Calculated properties

Formula, System, Method, Remark, Relative energy E_rel (bulk P42/mnm rutile = 0) [meV per cation], Bulk energy of the corresponding polymorph with respect to rutile (P42/mnm) [meV per cation]
"brookite TiO2(010) (Pbca, free-standing slab, 4 cation layers)", "indexed with a = 9.2 Å, b = 5.4 Å, c = 5.1 Å, no adsorbates", PBEsol on r2SCAN+rVV10 geometries, not checked against measurements; these methods wrongly put other TiO2 phases below rutile, 302.5, -41.9